Simulation summary

Within r²SCAN on HSE06 geometries, Pd$_{Si}$ in 4H-SiC (P6$_3$mc) (4H polytype, charge -2, spin 1, on the hexagonal site of Si, about C3v symmetry, nucleus: C with 4 Si at 1.87 to 1.90 Å, 4.77 Å from the atom with the most spin, mean of 6 alike) (remark: the ground state is unsure) is found to have a spin density integrated over the atom's Voronoi cell of 0.028 electrons. The (Ti$_{Hf}$ + Ba$_{Hf}$) complex in monoclinic HfO$_2$ (P2$_1$/c) (charge -3, spin 1/2, about C1 symmetry, nucleus: Ti with 6 O at 1.83 to 2.24 Å, part of the defect and with the most spin) was studied in HSE06, where its spin density integrated over the atom's Voronoi cell equals 0.906 electrons, its atomic s spin population ρ$_s$ (PAW sphere) equals 0.005 electrons, its p-orbital spin population in the atom's PAW sphere equals 0.008 electrons and its d-projected spin magnetization within the atom's PAW sphere equals 0.870 electrons. The (Y$_{Hf}$ + F$_{O}$) complex in HfZrO$_4$ (Pc) (polar orthorhombic phase, Hf and Zr in alternate (001) planes, charge +1, spin 1/2, on the O site with 2 Hf and 1 Zr at a mean 2.11 Å, about C1 symmetry, nucleus: F with 1 Y at 2.20 Å, 1 Zr at 2.21 Å, 1 Hf at 2.23 Å and 1 O at 2.41 Å, part of the defect, 3.17 Å from the atom with the most spin) was studied in PBEsol on HSE06 geometries (remark: a lower, rearranged state exists), where its spin density integrated over the atom's Voronoi cell equals 0.000 electrons. Ta$_{i}$ in alpha-Al$_2$O$_3$ (R-3c) (charge 0, spin 1/2, about C1 symmetry, nucleus: O with 3 Al at 1.81 to 1.93 Å and 1 Ta at 2.18 Å, 2.18 Å from the atom with the most spin) was studied in r²SCAN on HSE06 geometries, where its spin density integrated over the atom's Voronoi cell equals 0.052 electrons. The (Ni$_{i}$ + B$_{Si}$) complex in diamond cubic Si (Fd-3m) (charge 0, spin 1/2, about Cs symmetry, nucleus: Si with 4 Si at 2.35 to 2.38 Å, 4.4 Å from the atom with the most spin, mean of 2 alike) was studied in HSE06, where its spin density integrated over the atom's Voronoi cell equals 0.009 electrons, its atomic s spin population ρ$_s$ (PAW sphere) equals 0.001 electrons and its p-orbital spin population in the atom's PAW sphere equals 0.003 electrons. Within DD-PBE0 on HSE06 geometries, the (H$_{i}$ + Sn$_{Ge}$) complex in diamond-cubic Ge (Fd-3m) (at the measured lattice, charge 0, spin 1/2, about C3v symmetry, nucleus: Ge with 4 Ge at 2.45 Å, 6.26 Å from the atom with the most spin, mean of 3 alike) (remark: this charge is never the stable one; sensitive to the k-mesh) is found to have a spin density integrated over the atom's Voronoi cell of 0.013 electrons. Within HSE06, the (Ti$_{Si}$ + Si$_{N}$) complex in β-Si$_3$N$_4$ (charge +2, spin 3/2, on the N site with 3 Si at a mean 1.74 Å, about Cs symmetry, nucleus: Si with 4 N at 1.73 to 1.75 Å, 4.14 Å from the atom with the most spin, mean of 2 alike) (remark: the ground state is unsure) is found to have a spin density integrated over the atom's Voronoi cell of 0.007 electrons, an atomic s spin population ρ$_s$ (PAW sphere) of 0.002 electrons, a p-orbital spin population in the atom's PAW sphere of 0.003 electrons and a d-projected spin magnetization within the atom's PAW sphere of 0.001 electrons.